[PET-MAD corrected by r²SCAN, by classical dynamics] LaBiMg6O9 (lanthanum bismuth magnesium oxide) in No. 2, element: O, temperature: 1200, vacancies: 2: log10 O self-diffusivity (or upper limit) in MD simulations with a DFT-corrected force field at T = 1200 K and 2% O-site vacancy concentration = -6.56 cm²/s, log σ_ion (or upper bound) for O from DFT-corrected MLIP MD at T = 1200 K and 2% O-site vacancy concentration = -1.02 S/cm
[PET-OMat corrected by r²SCAN+U, by classical dynamics] CuMg9O10 (copper magnesium oxide) in No. 12 (remark: an upper limit): log10 O self-diffusivity (or upper limit) in MD simulations with a DFT-corrected force field at T = 1200 K and 2% O-site vacancy concentration = -8.43 cm²/s, log O-ion conductivity (or upper bound) at 1200 K with 2% O vacancies = -2.94 log₁₀ of S/cm
[PET-MAD corrected by r²SCAN+U, by classical dynamics] La2Zn2O5 in Pnma, element: O, temperature: 1200, vacancies: 2: log10 O self-diffusivity (or upper limit) in MD simulations with a DFT-corrected force field at T = 1200 K and 2% O-site vacancy concentration = -6.42 cm²/s, log O-ion conductivity (or upper bound) at 1200 K with 2% O vacancies = -0.41 log₁₀ of S/cm
[PET-MAD corrected by r²SCAN+U, by classical dynamics] AcGaO3 in R-3c, element: O, temperature: 1200, vacancies: 2: log10 O self-diffusivity (or upper limit) in MD simulations with a DFT-corrected force field at T = 1200 K and 2% O-site vacancy concentration = -6.74 cm²/s, log O-ion conductivity (or upper bound) at 1200 K with 2% O vacancies = -1.26 log₁₀ of S/cm